the reaction Si(CF₃)Cl₂(g) + e⁻ → Si(CF₃)Cl(g) + Cl⁻(g) was studied in CCSD(T)//ωB97X-D3(BJ) (remark: not checked against measurements), where its 0 K thermochemical threshold energy equals -0.37 eV.
Within DFT-PBEsol, polar o-HfO₂ with 18.8% of the cations replaced by Ga and 4.69% of the O sites left vacant as compensation (relaxed lattice parameters and positions (zero stress), one Hf₂₆Ga₆O₆₁ SQS, no configurational averaging) (remark: not checked against measurements) is found to have a tr(ε∞)/3 of 4.96.
Within ωB97M-V/C-PCM//B3LYP-D4, aqueous Si-N acid hydrolysis of Si(NH₂)₃-NHSiH₃ (SiN cluster model) with H₃O⁺ (3 additional explicit water molecules, 1 M etchant, associative mechanism, second alternative to the lowest pathway found) (remark: this method missed its lab check; ωB97M-V's Si-N barriers are far below those from measured etch rates) is found to have a Δ‡G at 25 °C (greatest increase from the reactants or any preceding local minimum) of 78.0 kJ mol⁻¹.
the gas-phase electron-impact dissociative ionization e + GaH(OH₂) → GaH⁺ + H₂O + 2e was studied in r2SCAN-D4//ωB97X-D3(BJ) (remark: not checked against measurements), where its 0 K thermochemical threshold energy equals 8.65 eV.
Within DFT (r2SCAN), interstitial O in amorphous InGaZnO4 (at a site where it rests at charge 0 as a peroxide ion, with O bonded to Ga at 1.88 Å, Zn at 2.07 Å, and O bonded to Zn at 2.00 Å, Zn at 2.22 Å) (remark: a learned potential made the glass; not checked against measurements, and a related check on crystals missed; the RPA puts such levels lower in energy; one site in one model; includes a lasting rearrangement of the glass) is found to have a charge-state transition level (0/2-) under the CBM of 0.85 eV.
the splitting of CH₃NH* into CH₃* and NH* on the C54-TiSi₂(111) surface with silicon as the outermost layer was studied in harmonic transition-state theory on optB88-vdW//rev-vdW-DF2 (remark: the same calculation in rev-vdW-DF2 missed its lab check on barriers; a lower minimum than the products' lies just after the saddle), where its log10 of the reverse rate constant in s⁻¹ at 300 °C, per site at unit coverages equals -4.7.
gaseous WO2Cl2 (name: dichlorodioxotungsten) was studied in ωB97X-D3(BJ), where its Hirshfeld atomic charge of W equals 0.78 e, its q_Hirshfeld per O atom equals -0.30 e and its q_Hirshfeld per Cl atom equals -0.09 e.
Within RPBE//r2SCAN+rVV10, the reaction Cu* + PMe3(g) → Cu(PMe3)* at a top Cu atom (originally bonded to 4 Cl) on CuCl2(001) (1.67 nm² cell) (remark: not checked against measurements; a lower magnetic state may exist; a state may be metastable; its electronic state is in doubt) is found to have a reaction energy of ligand uptake of -0.17 eV.